Q: What does SOGGA give for Sc6FeAl2 (P-62m)?
A: The E_form is -0.23 eV/atom.

Q: What does optPBE-vdW give for ScTeCl (Pmmn, no. 59)?
A: The E_form is -1.73 eV/atom.

Q: What does WC give for Pt3Au (Cmmm, no. 65) (remark: doubtful: it includes the strain energy of another functional's geometry)?
A: The E_form is 0.05 eV/atom.

Q: What does SCAN give for PbHgSe2 (R-3m, no. 166) (remark: doubtful: it includes the strain energy of another functional's geometry)?
A: The E_form is -0.28 eV/atom.

Task: estimate the r2SCAN result for Al4SiS4 (Cc).
Answer: E_form -0.42 eV/atom

Q: What does r2SCAN give for CoNi3 (I4/mmm, no. 139)?
A: The E_form is 0.00 eV/atom.

Q: What does LDA give for Ti2CN (P3m1, no. 156) (remark: doubtful: it includes the strain energy of another functional's geometry)?
A: The E_form is -1.38 eV/atom.

Q: What does r2SCAN give for Zr6CO2 (P-31m)?
A: The E_form is -1.54 eV/atom.

Q: What does rev-vdW-DF2 give for Fe7Pt3PdNi3 (P4mm, no. 99) (remark: doubtful: it includes the strain energy of another functional's geometry)?
A: The E_form is -0.07 eV/atom.

Task: estimate the r2SCAN result for Cd2SbPO6 (Cmcm).
Answer: E_form -1.84 eV/atom

Q: What does LAK give for Sr2Pd4As3Bi (P-4m2, no. 115) (remark: doubtful: it includes the strain energy of another functional's geometry)?
A: The E_form is -0.62 eV/atom.

Task: estimate the HSE06 result for HfTiC (P4/nmm) (remark: doubtful: it includes the strain energy of another functional's geometry).
Answer: E_form -0.36 eV/atom